{"compound": "amorphous InGaZnO4 of low density (4.75 g/cm³)", "system": "Ga atom (bonded to 4 O; 3.48 Å from the defect) at interstitial H (charge +1; as a hydroxyl; nearest metals Zn at 2.4 Å, Ga at 2.5 Å, Zn at 2.7 Å, Zn at 3.3 Å and Zn at 3.3 Å)", "method": "r2SCAN meta-GGA", "remark": "not checked against measurements; a learned potential made the glass; includes a lasting rearrangement of the glass; without the cell's charged background, about 0.2 eV higher per unit of positive charge; with the core hole its sign may differ", "initial-state Ga 1s binding-energy shift (relative to its element's mean in the defect-free film) [eV]": 0.17, "initial-state Ga 1s binding-energy shift (relative to the same atom without the defect) [eV]": -0.20}